{"compound": "Ga2 Sc3 Zn1", "space_group": "P4/mmm", "method": "MS2", "remark": "doubtful: it includes the strain energy of another functional's geometry", "formation energy [eV/atom]": -0.57}
{"compound": "O4 Ti1 V1", "space_group": "Pnc2", "method": "DFT-PBEsol", "formation energy [eV/atom]": -2.74}
{"compound": "ZrNbVN3", "space_group": "P6322", "method": "DFT-HSE06", "formation energy [eV/atom]": -1.19}
{"compound": "K1 Na1 Se1", "space_group": "P4/nmm", "method": "DFT (LDA)", "formation energy [eV/atom]": -1.13}
{"compound": "As1 Ga3 P1 Sb1", "space_group": "Cm", "method": "DFT-r2SCAN", "formation energy [eV/atom]": -0.34}
{"compound": "Mo1 Si8 Ti1 W2", "space_group": "Pmmm", "method": "DFT-HSE06", "formation energy [eV/atom]": -0.42}
{"compound": "KScS2", "space_group": "P-3m1", "method": "DFT-r2SCAN", "formation energy [eV/atom]": -2.01}
{"compound": "Ni1 Rh2 Ti1", "space_group": "P4/mmm", "method": "DFT-r2SCAN", "formation energy [eV/atom]": -0.61}